At the PBEsol ΔSCF on r2SCAN+rVV10 geometries level, a surface Si atom (bonded to H, Si and 2 Ge; 1.6 Å below the adsorbate-free surface's top heavy atom) beside reacted SiHMe3 (split into C3H10OSi (with OH from the slab, with no bond to the surface) and H (on Si)) on dimer-reconstructed Si₀.₅Ge₀.₅(100) bearing OH on Si and H on Ge in all dimers, in an alternating left-right pattern along the row (coverage 0.82 per nm²) (remark: its lab check passed, but had no case like this; one random arrangement of the alloy; other products may be lower) shows an E_B(Si 2p3/2) (adsorbate-free surface E_vac = 0, calibrated to one experimental line) of 103.88 eV and a Si 2p3/2 chemical shift referenced to the substrate's own Si 2p3/2 line of 0.12 eV.